First-principles data

Crystal & System & Functional & Remark & Core-level Cl 2p3/2 binding energy (from the vacuum level of the adsorbate-free surface, calibrated to one measured line) [eV] \\
\hline
α-cristobalite SiO2(101) with 4.9 single silanols per nm² & Cl atom (in Cl2HMoOS; bonded to Mo; one of 2 alike) of the adsorbed product of the step O-MoOCl3* + H2S → O-MoOCl2(SH)* + HCl (earlier: MoOCl4 binds at O-H and loses Cl as HCl), coverage 0.61 per nm² & HSE06 ΔSCF on r²SCAN+rVV10 geometries & its lab check passed, but had no case like this; the product may have lower forms & 205.18 \\